Calculated properties

In₂MgN₂ [No. 194] / r2SCAN+rVV10 / calculated density: 6.50 g/cm^3 / ΔE vs. competing phases: -5 meV atom⁻¹ / atomization energy per atom: 3.75 eV/atom
NpRu6Ga5 [Cmmm] / r²SCAN / calculated density: 11.51 g/cm^3 / ΔE vs. competing phases: -3 meV atom⁻¹ / atomization energy per atom: 5.08 eV/atom / Fermi-level density of states: 0.58 per eV per atom
Nb₁₀Ge₇ [No. 162] / r²SCAN / calculated density: 8.39 g/cm^3 / ΔE vs. competing phases: 8 meV atom⁻¹ / atomization energy per atom: 5.90 eV/atom / Fermi-level density of states: 0.57 per eV per atom
CuPd₆Fe₂ [No. 69] / r²SCAN / calculated density: 10.63 g/cm^3 / ΔE vs. competing phases: -3 meV atom⁻¹ / atomization energy per atom: 4.36 eV/atom / Fermi-level density of states: 0.55 per eV per atom
WMgO₄ [No. 12] / r²SCAN / calculated density: 5.60 g/cm^3 / ΔE vs. competing phases: 45 meV atom⁻¹ / atomization energy per atom: 6.12 eV/atom [measured: WMgO4 (P2/c): density 6.89 g/cm³]
Ga₃InN₄ [No. 8] / r²SCAN / calculated density: 6.37 g/cm^3 / ΔE vs. competing phases: 55 meV atom⁻¹ / atomization energy per atom: 4.22 eV/atom
Sn₇In₆ [No. 166] / r2SCAN+rVV10 / calculated density: 6.91 g/cm^3 / ΔE vs. competing phases: 146 meV atom⁻¹ / atomization energy per atom: 2.94 eV/atom / Fermi-level density of states: 0.43 per eV per atom
ZrTiAl [P63/mmc] / r²SCAN / calculated density: 4.87 g/cm^3 / ΔE vs. competing phases: 63 meV atom⁻¹ / atomization energy per atom: 4.99 eV/atom / Fermi-level density of states: 0.63 per eV per atom